Calculated properties

compound	system	method	remark	result
amorphous InGaZnO4 of low density (5.24 g/cm³)	O atom (neighbours Ga at 1.75 Å (which has 3 O), Zn at 1.98 Å (5 O), Zn at 2.01 Å (4 O); 3.06 Å from the defect) at an O vacancy (charge +2; the missing O was bonded to 2 Ga and 1 Zn; nearest metals Ga at 2.3 Å, Ga at 2.8 Å, Zn at 3.4 Å and In at 4.0 Å)	LAK ΔSCF on r2SCAN geometries	not checked against measurements; a learned potential made the glass; without the cell's charged background, about 0.2 eV higher per unit of positive charge	O 1s core-level binding energy shift relative to the O average in the defect-free film 0.09 eV
amorphous SiO2 with 4.1 OH per 100 Å² of surface	reaction [C5H13O2Si]* + Mo(PhEt)2 → [C5H13O2Si]Mo(PhEt)* + PhEt (Mo(PhEt)2 = bis(ethylbenzene)molybdenum) at a full inhibitor layer of trimethoxy(propyl)silane (bound by Si(nPr)(OMe)3 + H* → SiC5H13O2* + CH4O; 2.8 per nm²), lateral cell area 1.45 nm², under 10 Pa of gas	transition-state theory on HSE06-D3(BJ)//r2SCAN+rVV10	not checked against measurements; from a constrained structure, not a true saddle; one patch of a glass that a learned potential made; the slab has a lower form; with estimated vibrations	Arrhenius E_a of the reaction from the adsorbed state at 250 °C 3.21 eV; log10 of the rate constant from the adsorbed state in s⁻¹ at 250 °C -18.2; log10 of the reaction probability per impingement at T = 250 °C -30.7